DFT results

Calculations on tetragonal K2PdBr5 [#83] with r²SCAN yield a D_calc of 3.66 g cm⁻³, a decomposition energy ΔE_d (compound minus competing phases) of 19 meV/atom and a cohesive energy of the solid of 2.75 eV/atom.
Calculations on tetragonal beryllium polyphosphate [#121] with GGA-PBE yield a D_calc of 1.92 g cm⁻³, a decomposition energy ΔE_d (compound minus competing phases) of -106 meV/atom and a cohesive energy of the solid of 5.57 eV/atom.
Calculations on cubic TiOSe [#198] with r2SCAN+rVV10 yield a D_calc of 5.59 g cm⁻³, a decomposition energy ΔE_d (compound minus competing phases) of 153 meV/atom and a cohesive energy of the solid of 5.68 eV/atom.
With GGA-PBE, we obtain for tetragonal LaPdAuInBi [#129] a D_calc of 10.16 g cm⁻³, a decomposition energy ΔE_d (compound minus competing phases) of 104 meV/atom, a cohesive energy of the solid of 3.79 eV/atom and a density of states at the Fermi level of 0.39 per eV per atom.
Calculations on cubic Cs7GdO5 [#216] with GGA-PBE yield a D_calc of 3.53 g cm⁻³, a decomposition energy ΔE_d (compound minus competing phases) of 98 meV/atom and a cohesive energy of the solid of 3.24 eV/atom.
With r²SCAN, we obtain for PdAs2 [Pa-3] a D_calc of 7.77 g cm⁻³, a decomposition energy ΔE_d (compound minus competing phases) of -102 meV/atom, a cohesive energy of the solid of 3.63 eV/atom and a density of states at the Fermi level of 0.15 per eV per atom. Measurements on it find a density of 7.93 g/cm³ (pyrite, single crystal, calculated from the measured unit cell).
With r2SCAN+D4, we obtain for orthorhombic bismuth telluride iodide [#62] a D_calc of 6.78 g cm⁻³ and a decomposition energy ΔE_d (compound minus competing phases) of 37 meV/atom. Experimentally, BiTeI (P3m1) has a density of 6.91 g/cm³ (experimental density).
Calculations on Cu2GeO4 [P2/m] with r²SCAN yield a D_calc of 6.17 g cm⁻³, a decomposition energy ΔE_d (compound minus competing phases) of 50 meV/atom and a cohesive energy of the solid of 4.45 eV/atom.
Calculations on trigonal NaCaFeF6 [#149] with r2SCAN+U yield a D_calc of 3.17 g cm⁻³.
Calculations on triclinic K2Fe3U2O10 [#1] with r2SCAN+U yield a D_calc of 5.90 g cm⁻³ and a decomposition energy ΔE_d (compound minus competing phases) of 106 meV/atom.
Calculations on rhombohedral scandium orthoborate [#155] with GGA-PBE yield a D_calc of 3.31 g cm⁻³ and a cohesive energy of the solid of 6.90 eV/atom. When ScBO3 (calcite type, R-3c) is measured, the density is 3.45 g/cm³.
Calculations on rhombohedral KTlO2 [#166] with GGA-PBE yield a D_calc of 6.97 g cm⁻³ and a cohesive energy of the solid of 3.30 eV/atom.
Calculations on ClOF [Cc] with r2SCAN+rVV10 yield a D_calc of 2.34 g cm⁻³ and a cohesive energy of the solid of 2.04 eV/atom.
Calculations on cubic Sr2Pd [#225] with r²SCAN yield a D_calc of 4.52 g cm⁻³, a cohesive energy of the solid of 2.99 eV/atom and a density of states at the Fermi level of 0.20 per eV per atom.
With r2SCAN+rVV10, we obtain for Ta2BTe2 [P-3m1] a D_calc of 10.17 g cm⁻³, a decomposition energy ΔE_d (compound minus competing phases) of 59 meV/atom, a cohesive energy of the solid of 6.16 eV/atom and a density of states at the Fermi level of 0.61 per eV per atom.
Calculations on rhombohedral TlAsO3 [#148] with r²SCAN yield a D_calc of 6.46 g cm⁻³ and a cohesive energy of the solid of 3.95 eV/atom.
Calculations on cubic CuFe3TiS4 [#215] with r²SCAN yield a D_calc of 4.28 g cm⁻³ and a cohesive energy of the solid of 4.46 eV/atom.
Calculations on orthorhombic EuYAl2O6 [#26] with GGA-PBE yield a D_calc of 6.13 g cm⁻³, a decomposition energy ΔE_d (compound minus competing phases) of 29 meV/atom, a cohesive energy of the solid of 6.29 eV/atom and a density of states at the Fermi level of 0.50 per eV per atom.
With r²SCAN, we obtain for cubic ordered NaHg0.5Cd0.5 [#216] a D_calc of 6.35 g cm⁻³, a cohesive energy of the solid of 1.10 eV/atom and a density of states at the Fermi level of 0.39 per eV per atom.
Calculations on monoclinic TlCo3O6 [#12] with r2SCAN+U yield a D_calc of 7.16 g cm⁻³ and a decomposition energy ΔE_d (compound minus competing phases) of 44 meV/atom.
Calculations on CsCuCdTe2 [I-4m2] with r²SCAN yield a D_calc of 5.77 g cm⁻³, a decomposition energy ΔE_d (compound minus competing phases) of 51 meV/atom and a cohesive energy of the solid of 2.69 eV/atom.
Calculations on trigonal La2RuI2 [#164] with GGA-PBE yield a D_calc of 5.52 g cm⁻³, a decomposition energy ΔE_d (compound minus competing phases) of 160 meV/atom and a cohesive energy of the solid of 4.46 eV/atom.
With r2SCAN+rVV10, we obtain for hexagonal NpOF2 [#186] a D_calc of 10.17 g cm⁻³ and a cohesive energy of the solid of 6.24 eV/atom.
Calculations on monoclinic ScCrF5 [#11] with r2SCAN+U+rVV10 yield a D_calc of 3.12 g cm⁻³ and a decomposition energy ΔE_d (compound minus competing phases) of 37 meV/atom.